DFT results

1. La$_2$FeAlO$_6$ (C2/m, No. 12): r2SCAN shortest La nearest-neighbour distance 2.406 Å, largest La–ligand distance in the first coordination shell 2.537 Å
2. Sr2LaTaO6 (C2/m): HSE06 shortest La nearest-neighbour distance 2.366 Å, largest La–ligand distance in the first coordination shell 2.410 Å
3. LiLa2RuO6 (C2/m): HSE06 shortest La nearest-neighbour distance 2.363 Å, largest La–ligand distance in the first coordination shell 2.488 Å
4. La$_4$RhAg$_3$ (Pmm2, No. 25): r2SCAN (remark: doubtful) shortest La nearest-neighbour distance 2.615 Å